Ba$_{3}$Zn$_{2}$In$_{4}$ in C2/m was studied in r2SCAN, where its states at the Fermi level equals 0.20 per eV per atom.
K$_{2}$SrCr$_{2}$O$_{8}$ in R$\bar{3}$m was studied in r2SCAN, where its quadrupole coupling size (Sr) equals 82.0 MHz, its highest NQR line (Sr) equals 13.7 MHz, its field gradient Vzz (Cr) equals 0.73 ×10²¹ V/m², its field gradient's asymmetry (Cr) equals 0.00, its quadrupole coupling size (Cr) equals 2.64 MHz and its highest NQR line (Cr) equals 1.32 MHz.
Within r2SCAN, Sr2Pd12Si7 in P-6 is found to have a nearest neighbours (Pd–Si) of 2.34 Å and a nearest neighbours (Sr–Si) of 3.14 Å.
Sr$_{3}$Zn$_{2}$Bi$_{4}$ in C2/m was studied in r2SCAN+rVV10, where its mean interband ε2 from 800 to 2500 nm equals 17.